First-principles data

SevenNet-0 (machine-learned potential) gives BaCe4Y4 [I4/mmm] (remark: doubtful: it relaxed to a cell whose proportions differ from the given one's by over 8%) a lowest optical phonon at the zone centre (negative if imaginary) of -31.46 cm⁻¹.
r2SCAN meta-GGA gives Pt5V [P4/mmm] a lowest optical phonon at the zone centre (negative if imaginary) of 45.88 cm⁻¹.
SevenNet-l3i5 (machine-learned potential) predicts that CGa2S [I-42d] has a lowest optical phonon at the zone centre (negative if imaginary) of 100.9 cm⁻¹.
HSE06 hybrid DFT predicts that BaCuGa2 [Cmcm] has a lowest optical phonon at the zone centre (negative if imaginary) of 51.23 cm⁻¹.